Computed values

Al3 As1 Ga1 P1 Sb2 in Pm, no. 6 was studied in PBE0 (remark: doubtful: it includes the strain energy of another functional's geometry), where its ΔH_mix relative to GaAl3PAs3 (Pm) and GaAl3PSb3 (Pm) equals 4.552 meV/atom.